LAK run on HfTiTa2N4 (hafnium titanium tantalum nitride) (P2/m) finished: calculated energy gap = 0.00 eV
DFT (PBE) run on intermetallic TcNi (P4/nmm), (2+2) SL finished: calculated energy gap = 0.00 eV
rev-vdW-DF2 run on TiZrSe2S2 (P-3m1), (2+2) SL finished: calculated energy gap = 0.00 eV
HSE06 hybrid DFT run on MgI2 (magnesium iodide), 2D form, two monolayers in the same orientation, iodine above iodine finished: calculated energy gap = 4.50 eV
LDA (VWN) run on Bi2Te3 (bismuth telluride), 2D form, bilayer, one layer rotated by 180°, Te directly above Te finished: calculated energy gap = 0.71 eV
r2SCAN meta-GGA run on BaSrTi2O6 (barium strontium titanium oxide) (P4/mmm), (1+1) SL finished: calculated energy gap = 2.35 eV; vs experimental value: Ba0.5Sr0.5TiO3 (alloy, Pm-3m): optical gap = 3.05 eV (film, spin-coated at 5500 rpm on Si(100), annealed 850 C, reflectance Tauc plot)
rev-vdW-DF2 run on 6R-TaSe2 finished: calculated energy gap = 0.00 eV; vs experimental value: TaSe2 (phase not stated): band gap = 0 eV (a metal, no gap)
PBE+D3 run on InGaTe2 (indium gallium telluride), 2D form, bilayer, 180° twist, Te above a hollow site finished: calculated energy gap = 0.77 eV